With r2SCAN+rVV10//rev-vdW-DF2, we obtain for the reaction Hf(NH2)Cp2* → HfCp2* + NH2* on Hf/N-terminated HfN(100) (remark: the same calculation in rev-vdW-DF2 missed its lab check) an energy barrier for the surface reaction from the adsorbed initial state of 1.22 eV.

Calculations on cyclo[CH₂CH₂CH₂CH₂CH]* → cyclo[CH₂CH₂CH₂CHCH]* + H* on the Si/Ti-terminated C54-TiSi₂(131) surface (axes a < b < c) with r2SCAN+rVV10//rev-vdW-DF2 (remark: the same calculation in rev-vdW-DF2 missed its lab check) yield an energy barrier for the surface reaction from the adsorbed initial state of 0.80 eV.

With optB88-vdW//rev-vdW-DF2, we obtain for Br loss from SiBr₃Cl* to give SiBr₂Cl* and Br* on the Si-terminated (101̄1) facet of hexagonal-phase MoSi₂ (remark: the same calculation in rev-vdW-DF2 missed its lab check; the surface itself rearranges) an energy barrier for the surface reaction from the adsorbed initial state of 0.57 eV and a transition-state energy relative to the gas-phase reactant of -0.07 eV.

Calculations on the dissociation of adsorbed CH₃CH₂OH to adsorbed CH₂CH₂OH and H on Ir(111) with 3.1 preadsorbed acetylacetonate ligands per nm² (1.61 nm² cell, acac: acetylacetonate) with optB88-vdW//rev-vdW-DF2 (remark: the same calculation in rev-vdW-DF2 missed its lab check on clean surfaces' barriers; the layer has a lower arrangement that the search missed; the layer rearranges into a higher form than its reference, and a lower one may exist; the search may have missed a lower arrangement of the layer) yield an energy barrier for the surface reaction from the adsorbed initial state of 1.19 eV and a transition-state energy relative to the gas-phase reactant of 0.72 eV.

Calculations on the cleavage of HCN* into CH* and N* on Al/Cu-terminated η2-CuAl(001) (setting with b shortest and a longest) with r2SCAN+rVV10//rev-vdW-DF2 (remark: the same calculation in rev-vdW-DF2 missed its lab check; the barrier may be too low, as DFT didn't follow the whole path) yield an energy barrier for the surface reaction from the adsorbed initial state of 1.67 eV and a transition-state energy relative to the gas-phase reactant of 0.32 eV.

With RPBE//rev-vdW-DF2, we obtain for CH₃N(CH₂)CH₂CH₂N(CH₃)CH₃(a) → CH₃N(CH₃)CH₂CH₂NCH₃(a) + CH₂(a) at the Al-terminated NiAl(100) surface (remark: the program warned about an electronic state) an energy barrier for the surface reaction from the adsorbed initial state of 0.97 eV.

With r2SCAN+rVV10//rev-vdW-DF2, we obtain for H loss from cyclo[C(CH)CHCHCHCH]* to the surface, giving cyclo[C(C)CHCHCHCH]* + H*, on Rh(100) (remark: the same calculation in rev-vdW-DF2 missed its lab check) an energy barrier for the surface reaction from the adsorbed initial state of 0.51 eV.

With optB88-vdW//rev-vdW-DF2, we obtain for the reaction Ru(hfac)2(CO)2* → Ru(hfac)2(CO)* + CO* on Ru(0001) precovered with 15.7 Zn per nm² (1.59 nm² cell, hfac: hexafluoroacetylacetonate) (remark: the same calculation in rev-vdW-DF2 missed its lab check on clean surfaces' barriers) an energy barrier for the surface reaction from the adsorbed initial state of 1.61 eV and a transition-state energy relative to the gas-phase reactant of 0.95 eV.

With rev-vdW-DF2, we obtain for the reaction Ni(tmeda)* → Ni(CH3N(CH2)CH2CH2N(CH3)CH3)* + H* on Al-terminated Ni2Al3(10-11) (tmeda: tetramethylethylenediamine) (remark: this method missed its lab check) an energy barrier for the surface reaction from the adsorbed initial state of 1.39 eV.

With optB88-vdW//rev-vdW-DF2, we obtain for the reaction MoHCp(CO)3* → MoCp(CO)3* + H* on Mo(110) precovered with 1.7 (Cp) per nm² (1.75 nm² cell) (remark: the same calculation in rev-vdW-DF2 missed its lab check on clean surfaces' barriers; an adsorbed state may be short-lived; it may split as it lands) an energy barrier for the surface reaction from the adsorbed initial state of 0.00 eV.

With rev-vdW-DF2, we obtain for the reaction Zr(CH3O)(MeCp)(CH3)* → Zr(CH3O)(CH3)* + (MeCp)* on Si-terminated ZrSi2(021) (axes c < a < b) (remark: this method missed its lab check) an energy barrier for the surface reaction from the adsorbed initial state of 2.08 eV.

With r2SCAN+rVV10//rev-vdW-DF2, we obtain for the reaction Si2Cl6* → 2 SiCl3* on Si-terminated NbSi2(10-12) precovered with 5.2 Br per nm² (1.53 nm² cell) (remark: the same calculation in rev-vdW-DF2 missed its lab check on clean surfaces' barriers; the surface itself rearranges; the barrier may be too low, as DFT didn't follow the whole path) an energy barrier for the surface reaction from the adsorbed initial state of 1.60 eV.

With rev-vdW-DF2, we obtain for adsorbed AlH(CH₃)₂ splitting into adsorbed AlH(CH₃) and adsorbed CH₃ on the Al-terminated (100) facet of RuAl, precovered with 1.9 PF₃ nm⁻² (1.07 nm² surface supercell) (remark: this method missed its lab check on clean surfaces' barriers; it may split as it lands) an energy barrier for the surface reaction from the adsorbed initial state of 0.81 eV.

With RPBE//rev-vdW-DF2, we obtain for the reaction Al(CH3)2Cl* → Al(CH3)2* + Cl* on Al-terminated θ-CuAl2(001) precovered with 3.8 (Cp) per nm² (1.83 nm² cell) (remark: the surface itself rearranges; an adsorbed state may be short-lived; the barrier may be far too high, as the path may not begin at the reactant's lowest pose; the layer rearranges into a higher form than its reference, and a lower one may exist; the search may have missed a lower arrangement of the layer; only an estimate, as no saddle converged) an energy barrier for the surface reaction from the adsorbed initial state of 1.08 eV.

Calculations on the reaction Co(EtCp)2* → Co(cyclo[C(CHCH3)CHCHCHCH])(EtCp)* + H* on Si-terminated CoSi2(111) precovered with 16.1 Si per nm² (1.49 nm² surface supercell) with r2SCAN+rVV10//rev-vdW-DF2 (remark: the same calculation in rev-vdW-DF2 missed its lab check on clean surfaces' barriers) yield an energy barrier for the surface reaction from the adsorbed initial state of 1.19 eV and a transition-state energy relative to the gas-phase reactant of -0.57 eV.

Calculations on the reaction Ni(tmeda)Cl2* → Ni(CH3N(CH2)CH2CH2N(CH3)CH3)Cl2* + H* on Ni/Si-terminated NiSi(111) precovered with 5.2 Cl per nm² (1.54 nm² cell, tmeda: tetramethylethylenediamine) with rev-vdW-DF2 (remark: this method missed its lab check on clean surfaces' barriers; the layer rearranges into a higher form than its reference, and a lower one may exist; the search may have missed a lower arrangement of the layer) yield an energy barrier for the surface reaction from the adsorbed initial state of 1.91 eV and a transition-state energy relative to the gas-phase reactant of 0.71 eV.

Calculations on the surface reaction WCl₅* → WCl₄* + Cl* on silicon-terminated tetragonal WSi₂(112) precovered with 4.8 CH₃/nm² (1.24 nm² surface supercell) with r2SCAN+rVV10//rev-vdW-DF2 (remark: the same calculation in rev-vdW-DF2 missed its lab check on clean surfaces' barriers; an adsorbed state may be short-lived; the surface itself rearranges; the layer rearranges into a higher form than its reference, and a lower one may exist; getting through the layer probably has a higher barrier) yield an energy barrier for the surface reaction from the adsorbed initial state of 0.97 eV.

Calculations on the reaction TiF4* → TiF3* + F* on Al-terminated γ-TiAl(110) precovered with 3.7 CH3CH(CH2)CH3 per nm² (1.37 nm² surface supercell) with r2SCAN+rVV10//rev-vdW-DF2 (remark: the same calculation in rev-vdW-DF2 missed its lab check on clean surfaces' barriers; the surface itself rearranges; may include a further rebuilding of the surface; the slab's lower magnetic state isn't used) yield an energy barrier for the surface reaction from the adsorbed initial state of 0.91 eV and a transition-state energy relative to that on the clean surface, both referenced to the gas phase of 0.27 eV.

Calculations on the cleavage of one H atom from adsorbed CH₃NH to form CH₃N* and H* on the Sc/Si termination of ScSi(010) (axes chosen so that c < a < b) with optB88-vdW//rev-vdW-DF2 (remark: the same calculation in rev-vdW-DF2 missed its lab check) yield an energy barrier for the surface reaction from the adsorbed initial state of 1.61 eV.

Calculations on the reaction CoCp(CO)2* → Co(cyclo[CCHCHCHCH])(CO)2* + H* on Co/Si-terminated CoSi(100) precovered with 2.6 N(CH3)2 per nm² (1.56 nm² surface supercell) with rev-vdW-DF2 (remark: this method missed its lab check on clean surfaces' barriers; an adsorbed state may be short-lived) yield an energy barrier for the surface reaction from the adsorbed initial state of 0.20 eV.

Calculations on the reaction Si2Cl6* → 2 SiCl3* on Ni-terminated δ-Ni2Si(100) (axes b < a < c) precovered with 1.9 CH2CHCH2 per nm² (1.05 nm² surface supercell) with rev-vdW-DF2 (remark: this method missed its lab check on clean surfaces' barriers; the barrier may be too high, as the path starts above the reactants' lowest state; the layer rearranges into a higher form than its reference, and a lower one may exist) yield an energy barrier for the surface reaction from the adsorbed initial state of 1.59 eV and a transition-state energy relative to the gas-phase reactant of 0.56 eV.

With optB88-vdW//rev-vdW-DF2, we obtain for the reaction SiH2Cl* → SiH2* + Cl* on Si/Ti-terminated Ti5Si3(0001) (remark: the same calculation in rev-vdW-DF2 missed its lab check; the program warned about an electronic state; the barrier may be too low, as DFT didn't follow the whole path) an energy barrier for the surface reaction from the adsorbed initial state of 0.38 eV.

Calculations on the reaction Ta(HI)(NH)I4* → Ta(NH)I4* + HI* on N-terminated ε-TaN(10-11) with RPBE//rev-vdW-DF2 (remark: further bonds break past the saddle) yield an energy barrier for the surface reaction from the adsorbed initial state of 0.03 eV.

With RPBE//rev-vdW-DF2, we obtain for the reaction Ni(tmeda)* → Ni* + tmeda* on Si-terminated NiSi2(111) precovered with 15.6 Ni per nm² (1.15 nm² cell, tmeda: tetramethylethylenediamine) (remark: the barrier may be too high, as the path starts above the reactants' lowest state; the saddle has no imaginary mode on a rigid slab; the program warned about an electronic state) an energy barrier for the surface reaction from the adsorbed initial state of 0.95 eV, a transition-state energy relative to the separately adsorbed products of 0.85 eV and a transition-state energy relative to that on the clean surface, both referenced to the gas phase of 1.13 eV.